Calculated properties

formula & case & theory & remark & E$_{th}$ (thermochemical, 0 K) [eV] \\
\hline
gas-phase dissociative electron attachment e⁻ + SiMe2(OSiH3) → SiMe(OSiH3) + CH3⁻ & - & B2GP-PLYP-D3(BJ)//ωB97X-D3(BJ) & not checked against measurements & 2.35 \\
the gas-phase dissociative ionization e⁻ + (CH2SiH3)2 → SiH3CHCH2SiH3 + H⁺ + 2 e⁻ & parent molecule: 1,4-disilabutane & CCSD(T)//ωB97X-D3(BJ) & not checked against measurements & 17.63 \\